Calculated properties

Compound  Symmetry  System  Functional  Remark  Result
AgInSeTe  Cc  substitutional iron impurity at the indium site (FeIn)  DD-RSH-CAM  -  trap level E_t − E_v (0/−1) 0.32 eV; trap depth E_c − E_t (0/−1) 0.90 eV
ordered Mg0.5Cd0.5Te  Pmc21  cadmium vacancy (VCd)  r²SCAN+rVV10 with HSE06 band edges  further charges may be stable  zero-phonon line energy E_ZPL for capture of an electron by the defect with charge -1 1.29 eV; reorganization energy for electron capture by the q = -1 defect 0.32 eV; mean phonon energy ħω for electron capture at q = -1 21 meV; S (Huang–Rhys, lower bound) for e⁻ capture at q = -1 15.6; classical ΔE_b for nonradiative electron capture at charge -1 0.73 eV; E_em (radiative e⁻ capture, initial charge -1) 0.97 eV
grossite (calcium dialuminate)  -  (100) slab, outermost layer a half-occupied layer of CaO, subsurface AlO2  r2SCAN  -  perpendicular relaxation of the outermost calcium atoms away from the slab's central plane -0.64 angstrom; perpendicular relaxation of the outermost oxygen atoms away from the slab's central plane -0.30 angstrom
SrBi2Ta2O9  I4/mmm  (103) surface, ending in half a plane of SrO2 over TaO3  r2SCAN  -  E_SS − E_V (filled surface states) 0.12 eV; direction-averaged surface stress (tensile positive) 0.0 N/m
stoiberite (Cu5O10V2)  -  (10-2) slab, outermost layer 0.5 O (out of 2 O), subsurface Cu (out of Cu2O), a half-occupied layer of O, Cu, O, a half-occupied layer of O, CuO (out of Cu2O), 1.5 O (out of 2 O) and VO, from the bulk band edges  r2SCAN  -  ionization potential 5.98 eV
AlCoGa2  Cmcm  (110) slab, outermost layer Al, subsurface Co  r2SCAN  -  Co magnetic moment (topmost sites, within atomic spheres) 0.40 Bohr magnetons
BaCuLaSe3  Pnma  (001) slab, outermost layer Ba, subsurface Se, from the bulk band edges  HSE06  -  electron affinity 1.48 eV
B2 iron rhodium  Pm-3m  (100) slab, outermost layer a half-occupied layer of Fe, subsurface Rh  r2SCAN  -  surface energy per unit area 2.59 J m-2
SrNi2(PO4)2·2H2O  C2/m  (20-1) slab, outermost layer a half-occupied layer of SrNi2, subsurface 2 O  r²SCAN+U  -  Ni magnetic moment (topmost sites, within atomic spheres) 1.66 Bohr magnetons
thortveitite-type scandium disilicate  -  hydrogen interstitial defect (H(i))  DD-RSH-CAM  -  trap level E_t − E_v (+1/−1) 6.06 eV; trap depth E_c − E_t (+1/−1) 2.64 eV
Ca2HfO4  Pbam  (111) slab, outermost layer 2 O, subsurface CaO  r2SCAN  -  calculated surface bandgap E_g 3.52 eV
chalcopyrite-type zinc germanium phosphide  -  antisite phosphorus on the germanium sublattice (PGe)  r²SCAN with HSE06 band edges  -  no. of unpaired e⁻ (charge +1) 0.00; no. of unpaired e⁻ (charge 0) 1; no. of unpaired e⁻ (charge -1) 0.00
CdMgP4Si2  I-4  substitutional lithium impurity at the magnesium site (LiMg)  r²SCAN with HSE06 band edges  further charges may be stable  trap level E_t − E_v (0/−1) 0.20 eV; trap depth E_c − E_t (0/−1) 1.91 eV
AlB3Ba3O9  R-3  substitutional silicon impurity at the boron site (SiB)  r²SCAN with HSE06 band edges  -  trap level E_t − E_v (+1/−1) 4.86 eV; trap depth E_c − E_t (+1/−1) 1.49 eV
GeS2 (germanium disulfide)  I-42d  substitutional fluorine impurity at the sulfur site (FS)  r²SCAN with HSE06 band edges  -  trap level E_t − E_v (+1/0) 1.81 eV; trap depth E_c − E_t (+1/0) 1.89 eV; trap level E_t − E_v (0/−1) 1.98 eV; trap depth E_c − E_t (0/−1) 1.72 eV
SrSeO3 (strontium selenite)  P21/m  substitutional lanthanum impurity at the strontium site (LaSr), Δμ at the growth limit of lowest defect ΔH_f  r²SCAN with HSE06 band edges  -  charge-state +1 formation energy (E_F at the VB maximum) -2.31 eV; charge-state 0 formation energy (E_F at the VB maximum) 1.70 eV; charge-state -1 formation energy (E_F at the VB maximum) 4.85 eV
Ti6ZnBi  Pm-3  (100) surface, ending in Ti over Ti2Zn  r2SCAN  -  work function Φ 3.47 eV
AgBSe2  P-1  (001) slab, outermost layer Se, subsurface Se and B, from the bulk band edges  HSE06  -  ionization potential 5.74 eV
hexagonal gallium nitride  -  magnesium–vacancy defect pair (MgGa–VGa)  r2SCAN  the host may rearrange around Mg_Ga–v_Ga(0); Mg_Ga–v_Ga can rearrange into a lower defect  pair binding energy (> 0 is attractive) for (Mg(Ga)–V(Ga))⁰ formed from Mg(Ga)⁻¹ + V(Ga)⁺¹ 0.36 eV
ScAl3C3  P63/mmc  (0001) surface, ending in half a plane of Sc over C, from the bulk band edges  r2SCAN  -  ionization potential 1.81 eV
BeGeP2  I-42d  antisite beryllium on the germanium sublattice (BeGe)  r²SCAN with HSE06 band edges  further charges may be stable  trap level E_t − E_v (−1/−2) 0.26 eV; trap depth E_c − E_t (−1/−2) 1.36 eV
GeMgO8P2  C2/m  (001) slab, outermost layer a half-occupied layer of Ge, subsurface O, from the bulk band edges  HSE06  -  ionization potential 7.15 eV
PdTe5  P2/m  -  r²SCAN+rVV10  -  nearest-neighbour Pd–Te distance 2.70 angstrom; shortest Te–Te distance 2.84 angstrom
tetragonal diiron boride  I4/mcm  Si in dilute solid solution  r2SCAN  it replaces B  solution enthalpy at the solid solubility limit 0.90 eV; volume change 7.3 Å³ per solute atom
CuSeO4·5H2O  P-1  (01-1) slab, outermost layer H (out of SeH), subsurface OH (out of O2H), O (out of OH), H, H (out of OH), O (out of O2H), OH, Se (out of SeH) and H, from the bulk band edges  r²SCAN+rVV10  -  electron affinity 4.48 eV
ordered Hf0.5Ti0.5O2  I41/a  (112) slab, outermost layer O, subsurface 2 O  r2SCAN  -  calculated surface bandgap E_g 3.46 eV
VOCl  Pmmn  (001) surface, ending in Cl over V  r²SCAN+U+rVV10  -  surface energy per unit area 0.12 J m-2
alpha-Al2O3  R-3c  Y on Al's site next to Zn on Al's site  r2SCAN  -  pair binding energy (> 0 is attractive) for (Y(Al)–Zn(Al))⁺² formed from Y(Al)⁺¹ + Zn(Al)⁺¹ -0.19 eV; pair binding energy (> 0 is attractive) for (Y(Al)–Zn(Al))⁺¹ formed from Y(Al)⁰ + Zn(Al)⁺¹ 0.10 eV; pair binding energy (> 0 is attractive) for (Y(Al)–Zn(Al))⁰ formed from Y(Al)⁰ + Zn(Al)⁰ 0.12 eV; pair binding energy (> 0 is attractive) for (Y(Al)–Zn(Al))⁻¹ formed from Y(Al)⁰ + Zn(Al)⁻¹ 0.08 eV
HgCdS2  Pmn21  (010) surface, ending in half a plane of HgS over CdS, from the bulk band edges  HSE06  -  ionization potential 6.83 eV
trigonal tellurium  -  self-localized electron  r²SCAN+rVV10  no self-trapped carrier was found  self-trapping energy 0.00 eV
As2O6Sr  P-31m  (10-10) slab, outermost layer 2 O, subsurface As, from the bulk band edges  HSE06  -  ionization potential 9.83 eV
pyrite-type silicon diphosphide  Pa-3  (110) slab, outermost layer P, subsurface Si2P2  r2SCAN  -  perpendicular relaxation of the outermost phosphorus atoms away from the slab's central plane 0.17 angstrom